{"compound": "ordered Ba₀.₇₅Ca₀.₂₅", "space_group": "No. 12", "system": "Ca_Ba× (site 1 of 3), 32 atoms/cell", "method": "DFT-PBEsol", "average outward displacement of the defect's nearest neighbors [Å]": -0.059, "greatest distance moved by any host atom [Å]": 0.081}
{"compound": "CaPbTi₂O₆", "space_group": "No. 38", "system": "V_O× (site 3 of 4), 30-atom simulation cell, with respect to the elemental phases", "method": "DFT (r2SCAN)", "E_f [eV]": 5.57}
{"compound": "La₂NiAu₃Ge₄", "space_group": "No. 115", "system": "V_Ge× (site 2 of 3), 30 atoms/cell", "method": "GAM", "mean density of states in a window of roughly ±0.4 eV centred on EF [states/eV per atom]": 0.584}
{"compound": "Ta₃Nb₂Fe", "space_group": "No. 65", "system": "Ta_Nb×, 24 atoms/cell", "method": "HSE03", "remark": "doubtful", "total magnetization of the cell [μ_B]": 4.97}